{"compound": "gas-phase protolysis RuCp2 + CH3SH → Ru(CH3S)Cp + CpH", "method": "transition-state theory with Eckart tunneling on PW6B95-D3(BJ)//ωB97X-D3(BJ)", "remark": "the same calculation in ωB97M-V missed its lab check on rates; part of the path wasn't followed, so the barrier may be higher", "common logarithm of the high-pressure limiting rate coefficient in cm³ molecule⁻¹ s⁻¹ at 100 °C": -37.9, "common logarithm of the high-pressure limiting rate coefficient in cm³ molecule⁻¹ s⁻¹ at 200 °C": -32.7, "common logarithm of the high-pressure limiting rate coefficient in cm³ molecule⁻¹ s⁻¹ at 300 °C": -29.3, "common logarithm of the high-pressure limiting rate coefficient in cm³ molecule⁻¹ s⁻¹ at 400 °C": -26.9}
{"compound": "the gas-phase insertion SiH(N(CH3)2)3 + SiCl2 → CH3N(CH3)Si(N(CH3)2)(SiHCl2)N(CH3)CH3", "method": "transition-state theory with Eckart tunneling on PW6B95-D3(BJ)//ωB97X-D3(BJ)", "remark": "the same calculation in ωB97M-V missed its lab check on rates; may be far slower at low pressure", "common logarithm of the high-pressure limiting rate coefficient in cm³ molecule⁻¹ s⁻¹ at 100 °C": -18.4, "common logarithm of the high-pressure limiting rate coefficient in cm³ molecule⁻¹ s⁻¹ at 200 °C": -17.7, "common logarithm of the high-pressure limiting rate coefficient in cm³ molecule⁻¹ s⁻¹ at 300 °C": -17.3, "common logarithm of the high-pressure limiting rate coefficient in cm³ molecule⁻¹ s⁻¹ at 400 °C": -16.9}
{"compound": "exchange reaction SiHBr₃(g) + BH₃(g) → SiH₂Br₂(g) + BH₂Br(g)", "method": "transition-state theory with Eckart tunneling on r2SCAN-D4//ωB97X-D3(BJ)", "remark": "not checked against measurements", "common logarithm of the high-pressure limiting rate coefficient in cm³ molecule⁻¹ s⁻¹ at 100 °C": -18.5, "common logarithm of the high-pressure limiting rate coefficient in cm³ molecule⁻¹ s⁻¹ at 200 °C": -17.4, "common logarithm of the high-pressure limiting rate coefficient in cm³ molecule⁻¹ s⁻¹ at 300 °C": -16.7, "common logarithm of the high-pressure limiting rate coefficient in cm³ molecule⁻¹ s⁻¹ at 400 °C": -16.1}
{"compound": "gas-phase abstraction Rh(MeCp)(chd) + OH → Rh(cyclo[CH2CHCHCHCHCH])(MeCp) + H2O", "system": "chd: 1,3-cyclohexadiene", "method": "transition-state theory with Eckart tunneling on ωB97M-V//ωB97X-D3(BJ)", "remark": "not checked against measurements; in ωB97M-V at 300 °C it's limited by collisions, so only an upper bound; part of the path wasn't followed, so the barrier may be higher; overstated, as the saddle lies below the reactants", "common logarithm of the high-pressure limiting rate coefficient in cm³ molecule⁻¹ s⁻¹ at 100 °C": -9.3, "common logarithm of the high-pressure limiting rate coefficient in cm³ molecule⁻¹ s⁻¹ at 200 °C": -9.2, "common logarithm of the high-pressure limiting rate coefficient in cm³ molecule⁻¹ s⁻¹ at 300 °C": -9.2, "common logarithm of the high-pressure limiting rate coefficient in cm³ molecule⁻¹ s⁻¹ at 400 °C": -9.3}